Simulation summary

Compound  Space group  measured  Method  Result
ferroelectric lithium niobate  #161  smallest direct gap 4.3 eV (single crystal, 298 K, direct transition)  GLLB-SC  computed E$_g$ (direct) 6.156 eV
Al$_2$TaNbO$_8$  #8  -  DFT-PBEsol  ΔE$_f$ -2.72 eV atom⁻¹